1. SnCs2Cl2At2 (space group I4/mmm, No. 139): PET-MAD-S 1.6 (machine-learned potential) (remark: without LO-TO splitting) highest-frequency Γ mode without LO–TO splitting 109 cm-1
2. SnGe7C2 (100) surface (space group I-4m2, No. 119), slab thickness = 5.6 Å: DFT (LDA) (remark: doubtful: it includes the strain energy of another functional's geometry) E_surf 1.00 J m-2
3. AlGaPt2Sr2 (space group Ibam, No. 72): PET-OMAD-S (machine-learned potential) average volume per atom 22.7 Å³/atom
4. W3Ta3Si2Ge (space group P-62m, No. 189): PET-OMat-S (machine-learned potential) Debye temperature derived from elastic moduli 363.3 K
5. Al3Ga2N2P3 (space group P1, No. 1): DFT-r2SCAN length of lattice vector a 3.560 Å, lattice parameter b 4.930 Å, lattice parameter c 9.573 Å
6. Sn2FeNb6 (space group P31m, No. 157), Cd at the Sn position, 1 out of 6: r2SCAN+SOC density of states N(E) averaged over approximately E_F ± 0.4 eV 0.764 states/eV per atom
7. Mo2W2NbTa2 (space group Amm2, No. 38): DFT-r2SCAN ΔH_f -0.06 eV/atom
8. Sr3BiS4 (space group I4/mmm), (100) surface, 12.0 Å film: DFT-r2SCAN avg. NN distance r_NN 2.914 Å, film thickness (nucleus to nucleus) 9.483 Å, minimum distance between any two atoms 2.651 Å
9. orthorhombic CuGeO3, Fe at the Ge position, 1 out of 6: r2SCAN+rVV10 (remark: not the ground state) net spin magnetisation per cell 10 μB, highest spin magnetic moment among all atomic sites 3.805 μB
10. Ga2In2Mg7 (space group C2/m, No. 12): DFT-r2SCAN density of states N(E) averaged over approximately E_F ± 0.4 eV 0.332 states/eV per atom
11. Cs2Sb2Al2O7 (space group P-3m1), K substituting for Cs, 1 in 6: DFT-r2SCAN calculated width of the largest electronic gap close to E_F 4.015 eV, calculated electronic gap between occupied and empty levels 4.015 eV
12. cinnabar-type HgSe (space group P3221), Sn substituting for Se, 1 in 12: rVV10 calculated width of the largest electronic gap close to E_F 0.209 eV, calculated electronic gap between occupied and empty levels 0.209 eV; vs observed: undoped HgSe (F-43m): band gap 0.0 eV (zero-gap material)